Hf4SiN2 (Cmcm), (023) surface | r2SCAN meta-GGA | work function: 3.52 eV